DFT results

LAK on r²SCAN geometries gives an O atom (neighbours Zn at 1.90 Å (which has 4 O), Zn at 1.95 Å (4 O), Zn at 1.96 Å (4 O), In at 2.16 Å (6 O); 2.7 Å from the defect) at an O vacancy holding one H (charge -1; as H on metal; the missing O was bonded to 2 In, 1 Ga and 1 Zn; nearest metals In at 1.8 Å, In at 2.2 Å, Ga at 2.4 Å, Zn at 2.8 Å and Zn at 3.4 Å) in amorphous In-Ga-Zn oxide (In:Ga:Zn = 2:1:3) (remark: such values missed their lab check; a learned potential made the glass; it may ionize in a larger cell; metals trap two of the electrons, and in HSE06 such forms are almost never as stable as charge +1; includes a lasting rearrangement of the glass) a quadrupole coupling C_Q of ¹⁷O of 1.33 MHz and a field-gradient asymmetry η of 0.59. HSE06 hybrid DFT gives oxygen vacancy (V_O) in the vicinity of the Al2SiO5/GaN(0001) interface (1.1 Å into the amorphous Al2SiO5 from interface 2, the N face, (000-1), of GaN against Al2SiO5) (remark: one site in one model; a lower structure may be missing; this method missed its lab check) a transition level above valence band of GaN (+2/0) of 2.45 eV. HISS predicts that Ru on Cd's site in zinc-blende CdTe (F-43m) (net spin 1 μB at charge +1 and 2 μB at charge 0, in a metastable form at charge 0) (remark: a lower electronic state was found; such values missed their lab check) has a relaxation energy (charge +1, from the geometry of charge 0) of 0.34 eV, a Huang Rhys factor (charge +1, from the geometry of charge 0) of 38, an effective phonon energy (charge +1, along the +1/0 configuration coordinate) of 8 meV, a relaxation energy (charge 0, from the geometry of charge +1) of 0.35 eV, a Huang Rhys factor (charge 0, from the geometry of charge +1) of 39 and an effective phonon energy (charge 0, along the +1/0 configuration coordinate) of 8 meV. r2SCAN meta-GGA predicts that a zinc–fluorine defect pair (Zn_Si–F_i) in Si (in its lowest form at each charge) (remark: the spin is unsure) has a lowest principal value of the elastic dipole (positive if it expands the crystal) (charge +1, Fermi level at the valence band top) of 5.0 eV, a middle principal value of the elastic dipole (positive if it expands the crystal) (charge +1, Fermi level at the valence band top) of 5.0 eV and a highest principal value of the elastic dipole (positive if it expands the crystal) (charge +1, Fermi level at the valence band top) of 18.2 eV. DFT (PBEsol) gives Pd2Si (P-62m) (Fe2P-type structure, in tension along [10-10], other stresses relaxed) (remark: past the first instability in r2SCAN) a true tensile stress (at 20% tensile strain) of 13.4 GPa, a true tensile stress (at 22.5% tensile strain) of 13.9 GPa, a true tensile stress (at 25% tensile strain) of 14.0 GPa, a true tensile stress (at 27.5% tensile strain) of 14.1 GPa, a true tensile stress (at 30% tensile strain) of 14.1 GPa and a true tensile stress (at 32.5% tensile strain) of 14.2 GPa. HSE06 on r²SCAN geometries gives an O atom (neighbours Ga at 1.89 Å (which has 3 O), Ga at 1.90 Å (5 O), Ga at 1.93 Å (5 O); 2.57 Å from the defect) at an O vacancy with one H 2.1 Å away (charge 0; as H on metal; the missing O was bonded to 3 Ga; the metals nearest to the vacant site are Ga at 1.7 Å, Ga at 2.2 Å, Ga at 2.4 Å, Ga at 3.2 Å and Ga at 3.4 Å) in amorphous In-Ga oxide (In:Ga = 1:5) (remark: a learned potential made the glass; this form is never the stable one in HSE06) a net s spin on the atom (in its PAW sphere) of 0.008 electrons and a net p spin on the atom (in its PAW sphere) of 0.064 electrons. HSE06 hybrid DFT gives rhenium at the titanium position (ReTi) in rutile TiO2 (P42/mnm) (charge 0, spin 3/2, about D2h symmetry, nucleus: Ti with 6 O at 1.93 to 1.99 Å, 3.57 Å from the atom with the most spin, mean of 4 alike) (remark: hardly checked against measurements for such a metal; much of the isotropic part may be the PAW potential's error; the orbital term is left out, and may be large) a principal ⁴⁷Ti hyperfine value (smallest in size) of -0.52 MHz, a principal ⁴⁷Ti hyperfine value (middle in size) of -0.80 MHz, a principal ⁴⁷Ti hyperfine value (largest in size) of -1.36 MHz and a core-polarization part of the isotropic ⁴⁷Ti hyperfine coupling of 0.55 MHz. PBEsol ΔSCF on HSE06 geometries gives a Si atom (bonded to 1 H at 1.69 Å and 4 Si at 2.34 to 2.49 Å; bonded to the added H; 7.8 Å into the Si from the other interface) at interstitial H (charge -1; 8.9 Å into the Si from the interface) in a stack of SiO2 film on the Si(001) substrate in model 3 (remark: atoms' shifts narrowly missed their lab check; one small model of the interface; the frozen core made Si's shifts 12% too large in test molecules) a core-level Si 2p binding-energy shift (relative to the same atom without the defect) of -0.40 eV, an initial-state part of the Si 2p shift (relative to the same atom without the defect) of -0.40 eV and a final-state (screening) part of the Si 2p shift (relative to the same atom without the defect) of 0.00 eV. PBEsol + transition-state theory with r²SCAN vibrations gives WSi2 (I4/mmm) (stoichiometric crystal) (remark: the same calculation in r2SCAN missed its lab check on diffusion in compounds; may not be converged with the cell's size; a lower path may exist) a Arrhenius activation energy at 300 °C of the net-transport (not tracer) diffusivity of W (in the basal plane) of 6.35 eV, a log10 of the net-transport (not tracer) diffusivity of W in cm²/s at 100 °C (in the basal plane) of -84.9, a log10 of the net-transport (not tracer) diffusivity of W in cm²/s at 300 °C (in the basal plane) of -55.0 and a log10 of the net-transport (not tracer) diffusivity of W in cm²/s at 400 °C (in the basal plane) of -46.7. BEEF-vdW on rev-vdW-DF2 geometries predicts that an ordered monolayer of the phosphonic acid C11H26NO3P (R-PO(OH)2 → RPO3H* + H*, R = 11-aminoundecyl, H* on a surface anion) on clean monoclinic HfO2(001) (2.53 molecules per nm², 2 per cell) (remark: this kind of calculation missed its lab check; such changes were mostly too negative; the surface may rebuild to a lower form; protons moved, so the layer isn't quite the equation's product; includes a rearrangement of the surface) has a change in work function on coating (the step in the vacuum level, with no band bending) of -1.79 eV. LAK on r²SCAN geometries gives a Ga atom (neighbours O at 1.88, 1.91, 1.96, 2.01 and 2.04 Å; nearest metal Ga at 2.86 Å; 4.31 Å from the defect) at an O vacancy (charge +1; the missing O was bonded to 2 Ga and 1 Zn; nearest metals Ga at 1.8 Å, Zn at 1.9 Å, Ga at 2.2 Å, Ga at 2.7 Å and Zn at 3.3 Å) in amorphous Ga-Zn-O with Ga:Zn = 2:1 (remark: a learned potential made the glass; this form is never the stable one in HSE06) a net s spin on the atom (in its PAW sphere) of 0.005 electrons, a net p spin on the atom (in its PAW sphere) of 0.004 electrons and a net d spin on the atom (in its PAW sphere) of 0.001 electrons. r2SCAN meta-GGA predicts that cobalt at the indium position (CoIn) in InAl3P4 (P-43m) (an ordered alloy) has a Bader charge of the Co atom (defect charge +1) of 0.46 e and a Bader charge of the Co atom (defect charge -1) of 0.63 e.